DFT results

1. AgH3NI (space group P21/m): DFT (PBEsol) mean electronic relative permittivity 4.336, long-wavelength refractive index (mean over directions) 2.082
2. BaSrSc4S4Se4 (space group C222): DFT (PBEsol) mean electronic relative permittivity 5.991, long-wavelength refractive index (mean over directions) 2.448
3. ZnScGaS3Te (space group P1): r2SCAN meta-GGA mean electronic relative permittivity 5.994, long-wavelength refractive index (mean over directions) 2.448
4. Cs2KAl3Bi3H3 (space group R3): r2SCAN+D3(BJ) (remark: doubtful) mean electronic relative permittivity 8.164, long-wavelength refractive index (mean over directions) 2.857
5. CuNbO3 (copper niobium oxide) (space group C2/m), +1.6% biaxial strain in the (001) plane: DFT (PBEsol) (remark: doubtful) mean electronic relative permittivity 6.408, long-wavelength refractive index (mean over directions) 2.531
6. Sr4B2O6BrCl (space group P3m1): HLE16 mean electronic relative permittivity 2.587, long-wavelength refractive index (mean over directions) 1.608, birefringence (extraordinary less ordinary index) -0.043
7. Na3TaSSe3 (space group R3m), on the lattice of Ag3TaSSe3: HLE16 mean electronic relative permittivity 2.817, long-wavelength refractive index (mean over directions) 1.679, birefringence (extraordinary less ordinary index) -0.049
8. Sn2Nb2O7 (tin niobium oxide) (space group C2/m): r2SCAN meta-GGA mean electronic relative permittivity 5.754, long-wavelength refractive index (mean over directions) 2.399
9. SrPb3S4 (strontium lead sulfide) (space group R-3m), -1% uniaxial strain along [1-100]: r2SCAN meta-GGA (remark: doubtful) mean electronic relative permittivity 9.139, long-wavelength refractive index (mean over directions) 3.023
10. CsInCl3 (cesium indium chloride) (space group R-3): DFT (PBEsol) mean electronic relative permittivity 4.144, long-wavelength refractive index (mean over directions) 2.036
11. Cs2CaI4 (space group I4/mmm), +1.6% biaxial strain in the (001) plane: DFT (PBEsol) mean electronic relative permittivity 3.193, long-wavelength refractive index (mean over directions) 1.787, birefringence (extraordinary less ordinary index) -0.006
12. AgTlGeSe4 (space group I-4), on the lattice of AgInGeSe4: r2SCAN meta-GGA (remark: doubtful) mean electronic relative permittivity 9.792, long-wavelength refractive index (mean over directions) 3.129
13. K2Tl3InBr6 (potassium thallium indium bromide) (space group C2): r2SCAN meta-GGA mean electronic relative permittivity 3.884, long-wavelength refractive index (mean over directions) 1.971
14. CdZnSe2 (cadmium zinc selenide) (space group P-4m2), -2% biaxial strain in the (001) plane: DFT (PBEsol) (remark: doubtful) mean electronic relative permittivity 8.644, long-wavelength refractive index (mean over directions) 2.940
15. Rb2Li2MgZnSe4 (space group C222): AM05 mean electronic relative permittivity 4.598, long-wavelength refractive index (mean over directions) 2.144
16. RbAuSe2O8 (space group P-1): DFT (PBEsol) mean electronic relative permittivity 3.324, long-wavelength refractive index (mean over directions) 1.823
17. KBe2BO3F2 (space group R32), -2.25% biaxial strain in the (10-10) plane: DFT-LDA mean electronic relative permittivity 2.278, long-wavelength refractive index (mean over directions) 1.509 [experimental value: unstrained KBe2BO3F2 (R32): refractive index = 1.406 (single crystal, at 589.3 nm, along c, oil immersion)]
18. CsKNb2O6 (cesium potassium niobium oxide) (space group R3m): DFT (PBEsol) mean electronic relative permittivity 5.234, long-wavelength refractive index (mean over directions) 2.288, birefringence (extraordinary less ordinary index) -0.148
19. Ba2Cu2STe2 (space group C2/m): r2SCAN meta-GGA (remark: doubtful) mean electronic relative permittivity 7.766, long-wavelength refractive index (mean over directions) 2.787
20. TaSbO5 (space group P4/n): r2SCAN+D3(BJ)-ATM mean electronic relative permittivity 4.364, long-wavelength refractive index (mean over directions) 2.089, birefringence (extraordinary less ordinary index) 0.022
21. MgCdSi2SbP3 (space group P1): r2SCAN meta-GGA mean electronic relative permittivity 9.835, long-wavelength refractive index (mean over directions) 3.136
22. LuNbO4 (lutetium niobate) (space group Cmc21): DFT (PBEsol) mean electronic relative permittivity 5.175, long-wavelength refractive index (mean over directions) 2.275
23. Ag2Al2S3Te (space group C2): EV93 mean electronic relative permittivity 5.875, long-wavelength refractive index (mean over directions) 2.424
24. BaCaIn2Al2Te8 (space group P422): DFT (PBEsol) (remark: doubtful) mean electronic relative permittivity 9.564, long-wavelength refractive index (mean over directions) 3.093